DFT results

At the r2SCAN level, As impurity in strained Si(001) under Al (ε = −4%, Δμ_Al = −0.33 eV) shows a surface energy per unit area of 1.34 J/m², a potential for clearing of -0.526 eV, a distance to the nearest phase transition of 0.20 eV and an E_segr of -1.53 eV.